DFT results

Calculations on CoAsS (P213) with HSEsol yield a calculated smallest direct gap of 2.009 eV.